Simulation summary

BaMoO3 [P6_3/mmc, No. 194]; DFT-r2SCAN; average volume per atom 13.9 Å^3/atom
FeSe2 [Pa-3]; r2SCAN+rVV10; K0 130 GPa; vs experiment: FeSe2 (marcasite type (ferroselite), Pnnm): bulk modulus 121.6 GPa (single crystal, 298 K, second-order Birch-Murnaghan fit to 46 GPa, X-ray diffraction under pressure)
Cu2PdO3 [Cccm, No. 66]; r2SCAN+U+rVV10; modulus of rigidity 36 GPa; modulus of elasticity in tension 101 GPa
Cu2Mo2S5 [P-1]; r2SCAN+rVV10; magnetic moment per atom 0.00 μB/atom
Ca2NiWO6 [P2_1/c, No. 14]; r2SCAN+U; K0 160 GPa
MoMnCo2 [P3m1, No. 156]; DFT-r2SCAN; magnetic moment per atom 0.00 μB/atom
Cu2SiO3 [C2, No. 5]; DFT-r2SCAN; average volume per atom 12.2 Å^3/atom
Y3N [P-3m1, No. 164]; DFT-r2SCAN; maximum local magnetic moment 0.34 μB; μ_0M_s 0.00 T; abs(P(EF)) 0.00 %; energy by which FM order is favored over the best competing order -11 meV per magnetic atom
Ba3Sn3N4 [P4/nmm]; DFT-r2SCAN (remark: the magnetic order is undecided); magnetic moment per atom 0.06 μB/atom
NaNbO3 [C2/c]; DFT-r2SCAN; r2SCAN high-frequency relative permittivity 3.30
Ti3Sn [Pm-3n, No. 223]; DFT-r2SCAN; average volume per atom 18.3 Å^3/atom
NdPd2Sb [Pnma, No. 62], spin-unpolarized; r2SCAN+rVV10; average volume per atom 20.5 Å^3/atom